[GGA-PBEsol] wurtz-stannite Ag₂CdGeS₄, silver-site tungsten (WAg), 1 in 8: M_tot per cell = 0.926 Bohr magnetons, largest atomic spin magnetic moment = 0.355 Bohr magnetons
[HSEsol] BaMgCu₂ (space group R3̄m), magnesium-site lead (PbMg), 1 in 8: density of states N(E) averaged over approximately EF ± 0.4 eV = 0.451 states/eV per atom